Q: What does PET-MAD (a learned potential) give for C hopping along NH(for O)-Si⁴⁺-O at a Si(110)/SiO2 interface, model A (around 17: Si-O-Si 135° and 117°) at -3.5% strain?
A: The ΔE_f referenced to the same atom in the Si crystal is 3.37 eV and the energy difference for the hop (final minus initial) is 2.08 eV.

Q: What does PET-MAD (a learned potential) give for Si hopping along Si⁰-Si²⁺-O at a Si(001)/SiO2 interface, model A (entry 3: Si-Si 2.40 Å, Si-O-Si 126°)?
A: The ΔE_f referenced to the same atom in the Si crystal is 3.75 eV and the hopping barrier is 0.121 eV.

Task: estimate the HSE06 (VASP, on a learned potential's structure, mesh: 2) result for B migration along Si³⁺–O–Si³⁺ at the Si(110)/SiO2 interface (model E, across site 21, ∠Si–O–Si = 139°).
Answer: ΔE_f referenced to the same atom in the Si crystal 3.13 eV and energy difference for the hop (final minus initial) -0.172 eV

Task: estimate the PET-MAD (a learned potential) result for an atom of lithium moving across linkage 3 (Si²⁺-O-Si⁴⁺, bond angle of 126 degrees) in model A of the interface between Si(001) and SiO2.
Answer: ΔE_f referenced to the same atom in the Si crystal -0.942 eV and hopping barrier 0.0436 eV

Q: What does PET-MAD (a learned potential) give for interfacial Pb in +4.2%-strained Si(001)/SiO2 (hop path Si⁰→Si³⁺→O, model A, entry #5: r(Si–Si) = 2.33 Å, θ(Si–O–Si) = 131°)?
A: The ΔE_f referenced to the same atom in the Si crystal is 2.14 eV and the energy difference for the hop (final minus initial) is 0.932 eV.

Task: estimate the r²SCAN (CP2K, on a learned potential's structure) result for O diffusion along the Si⁰–Si²⁺–NH pathway (NH in place of O) at the Si(001)/SiO2 interface under +1.0% strain (model B, entry 33, Si–Si bond length 2.37 Å, Si–O–Si bond angle 143°).
Answer: ΔE_f referenced to the same atom in the Si crystal -1.45 eV and energy difference for the hop (final minus initial) 4.27 eV

Task: estimate the PET-MAD (a learned potential) result for C hopping along O-Si⁴⁺-O in amorphous SiO2 with an oxygen vacancy (around 126: Si-O-Si 162° and 131°) at +1.0% strain.
Answer: ΔE_f referenced to the same atom in the Si crystal 3.37 eV and energy difference for the hop (final minus initial) -0.477 eV

Q: What does PET-MAD (a learned potential) give for the interfacial N jump in Si(110)/SiO2 (model C, O-Si⁴⁺-O route around site 28, ∠Si-O-Si 142°/130°, strain ε = +2.4%)?
A: The ΔE_f referenced to the same atom in the Si crystal is 3.42 eV and the energy difference for the hop (final minus initial) is -0.417 eV.

Q: What does HSE06 give for C hopping along CH2(for O)-Ge(for Si⁴⁺)-O at a Si(110)/SiO2 interface, model D (around 18: Si-O-Si 130° and 127°)?
A: The ΔE_f referenced to the same atom in the Si crystal is -0.0498 eV and the energy difference for the hop (final minus initial) is 4.18 eV.

Task: estimate the PET-MAD (a learned potential) result for P hopping along Si⁰-C(for Si³⁺)-O at a Si(110)/SiO2 interface, model C (entry 40: Si-Si 2.34 Å, Si-O-Si 140°).
Answer: ΔE_f referenced to the same atom in the Si crystal 1.79 eV and energy difference for the hop (final minus initial) -0.666 eV

Task: estimate the PET-MAD (a learned potential) result for the P hop at Si(110)/SiO2 (interface model A, path Si¹⁺-O-Si⁴⁺, across #34, Si-O-Si = 164°, strain ε = +0.7%).
Answer: ΔE_f referenced to the same atom in the Si crystal 2.74 eV and energy difference for the hop (final minus initial) 0.867 eV

Task: estimate the PET-MAD (a learned potential) result for Si hopping along Si⁰-C(for Si³⁺)-O at a Si(110)/SiO2 interface, model D (entry 7: Si-Si 2.23 Å, Si-O-Si 127°).
Answer: ΔE_f referenced to the same atom in the Si crystal 1.22 eV and energy difference for the hop (final minus initial) 0.0781 eV

Task: estimate the PET-MAD (a learned potential) result for the O–Pb–O migration pathway of sodium around site 16 in Pb-doped amorphous SiO2 (Pb in place of Si⁴⁺, model D, Si–O–Si angles of 115° and 123°).
Answer: ΔE_f referenced to the same atom in the Si crystal -4.74 eV and energy difference for the hop (final minus initial) 0.231 eV

Q: What does HSE06 give for the Si jump along the Sn–O–Si(IV) linkage at the Si(001)–SiO2 interface (Sn on the Si(II) site, model A, crossing no. 17, Si–O–Si angle of 144°)?
A: The ΔE_f referenced to the same atom in the Si crystal is 1.57 eV and the energy difference for the hop (final minus initial) is 1.78 eV.

Task: estimate the HSE06 (CP2K, on a learned potential's structure) result for the N jump along C–O–Si(IV) (substitutional C at one Si(IV) site) in amorphous SiO2 model A (across 1: Si–O–Si = 119°).
Answer: ΔE_f referenced to the same atom in the Si crystal 1.54 eV, energy difference for the hop (final minus initial) 0.934 eV and hopping barrier 3.24 eV

Task: estimate the HSE06 result for Ge hopping along Ge(for Si¹⁺)-O-Si³⁺ at a Si(110)/SiO2 interface, model G (across 28: Si-O-Si 150°) at -2.0% strain.
Answer: ΔE_f referenced to the same atom in the Si crystal 3.11 eV and energy difference for the hop (final minus initial) 2.16 eV